Simulation summary

## ZrVSiGe in Pmm2, -2.4% biaxial strain in the (001) plane
DFT (PBEsol) results
cell parameter a: 3.412 Å
unit-cell edge length b: 3.833 Å
lattice parameter c: 4.818 Å
theoretical density: 6.401 g cm⁻³
average nearest-neighbor distance: 2.597 Å
shortest Ge–neighbor distance in the first coordination shell: 2.584 Å

## In₂Ag₂PF in P4mm, no. 99, pressure: 10 GPa
DFT (r2SCAN) results
atomic volume: 17 A^3/atom

## SnHgSeTe in Ima2, no. 46, pressure: 3 GPa
PET-MAD-S 1.6 (machine-learned potential) results
atomic volume: 27 A^3/atom

## Os₂ScY₄Mg in R3̄m, no. 166
PET-OMat-S (machine-learned potential) results
atomic volume: 22 A^3/atom